According to r2SCAN meta-GGA, an Al vacancy near the interface of SiO2 on the polar faces of Al0.25Ga0.75N (at 5.8 Å into Al0.25Ga0.75N off interface 1, the Al0.25Ga0.75N (0001) metal-polar face bordering SiO2, with bonds to 4 N) (remark: one site in one model; a metastable level in HSE06; the defect moves or rebonds away from this site; not converged with the cell's size; a broken-symmetry spin state; the same calculation in HSE06 missed its lab check) has a +2/+1 CTL relative to the Al0.25Ga0.75N VBM of 0.43 eV.